Computed values

According to DFT (r2SCAN), CsAu₂F₇ (Cmce) has a volume of 17.7 Å³ per atom.

According to optB86b-vdW, TmO(OH) (Pmn2₁) has a formation energy of -2.80 eV per atom.